Simulation summary

* Ru$_5$Ir$_4$(100) (space group I4/mmm), film thickness 4.0 Å: PBEsol WF 4.61 eV